We ran DFT-PBE on the (001) surface of perovskite BaZrS3 [Pnma] (3.5 Å film) and found that its E_vac − E_VBM is 4.80 eV.